Simulation summary

Al2AsN in Cm by GGA-PBEsol → median energy of the optical transitions 4.600 eV, energy of mixing from AlN and AlAs in the P63mc structure 195.0 meV/atom
In4Sn3O12 in #1 by HSE → median energy of the optical transitions 10.11 eV
Sn2Ge3STe4 in Cm by GGA-PBEsol → median energy of the optical transitions 1.462 eV
Li2GeS3 in #44 by GGA-PBEsol → median energy of the optical transitions 6.093 eV
Co3RhAs4P4 in P1 by HSE → median energy of the optical transitions 3.902 eV, energy of mixing from RhAsP and CoAsP in the P21/c structure 16.16 meV/atom
NaMgLaTeO6 in P21/m by GGA-PBEsol → median energy of the optical transitions 8.864 eV
BaSrPbS4 in P21/m by HSE → median energy of the optical transitions 6.553 eV
Li4CaBi2 in #12 by r²SCAN → median energy of the optical transitions 3.529 eV
SiN in Pnnm by MS-B86bl → median energy of the optical transitions 8.262 eV
BeO in P42/mnm, Ge substituting for Be, 1 in 16 by SOGGA11 → median energy of the optical transitions 12.04 eV
Sc4TaNb3O16 in #5 by HSE → median energy of the optical transitions 8.871 eV
CsRbI2Cl12 in #166 by DD-RSH-CAM → median energy of the optical transitions 6.595 eV